[r2SCAN with HSE06's shift] non-crystalline Se64Ge19Sb17 (remark: a learned potential made the glass; this method failed a lab check: Tauc gap, between like materials): calculated Tauc-plot optical bandgap = 1.75 eV
[r2SCAN+D3] non-crystalline Se83Si10Ga7 (remark: a learned potential made the glass): formation energy = -0.162 eV per atom
[DFT-r2SCAN] non-crystalline SiO2-ZnO-GeO2 (molar ratio 59:32:9) (remark: a learned potential made the glass): low-frequency dielectric constant = 6.39
[DFT-r2SCAN] amorphous Si85Al15 oxide (remark: a learned potential made the glass): low-frequency dielectric constant = 4.20
[r2SCAN with HSE06's shift] amorphous Ge34Se42Te24 (remark: a learned potential made the glass; this method failed a lab check: Tauc gap, between like materials): calculated Tauc-plot optical bandgap = 0.928 eV
[r2SCAN with HSE06's shift] non-crystalline TiO2-BaO (molar ratio 65:35) (remark: a learned potential made the glass): calculated Tauc-plot optical bandgap = 4.41 eV, n at 633 nm = 2.083
[r2SCAN with HSE06's shift] non-crystalline Se49As29Ge22 (remark: a learned potential made the glass; this method failed a lab check: Tauc gap, between like materials): calculated Tauc-plot optical bandgap = 1.30 eV
[r2SCAN+rVV10] non-crystalline Hf0.5La0.5O1.21N0.36 (remark: a learned potential made the glass): density ρ = 7.749 g/cc, elastic modulus (E) = 101 GPa, avg. CN of cations = 6.11, mean bond length = 2.318 Å, formation energy = -3.23 eV per atom